First-principles data

## InGaZnO$_4$ (amorphous), O atom (neighbours Ga at 1.81 Å (which has 4 O), Zn at 1.86 Å (3 O), Zn at 2.03 Å (4 O); 3.14 Å from the defect) at an O vacancy (charge 0; the missing O was bonded to 1 In, 1 Ga and 1 Zn; nearest metals In at 1.6 Å, Ga at 1.7 Å, Zn at 2.2 Å, Zn at 3.0 Å and Ga at 3.6 Å)
HSE06 on r2SCAN geometries results
remark: such values missed their lab check; a learned potential made the glass
quadrupole coupling C_Q of ¹⁷O: 4.68 MHz
field-gradient asymmetry η: 0.64